crystal, symmetry, system, method, result
PrAsO4, "I41/a, no. 88", "(001) surface, 5.7-Å-thick slab", GGA-PBEsol, mean NN distance 1.816 Å; film thickness (nucleus to nucleus) 4.625 Å
gold copper germanide (Au5Cu4Ge), "P4/mmm, no. 123", "(101) surface, 6.1-Å-thick slab", GGA-PBEsol, mean NN distance 2.533 Å; film thickness (nucleus to nucleus) 5.491 Å; min. internuclear distance 2.392 Å